V2W2C3 (space group Imm2)
functional: vdW-DF2
density of states within about 0.2 eV of the Fermi level: 0.567 states/eV per atom

molybdenum zirconium carbide MoZr₂C₃ (space group P3m1, #156)
functional: PET-OMat-S (machine-learned potential)
elastic constant C44: 30.72 GPa
Poisson's ratio (Hill average): 0.399
longitudinal speed of sound in a polycrystal: 5.936 km/s
transverse speed of sound in a polycrystal: 2.437 km/s
elastic Debye temperature: 331.9 K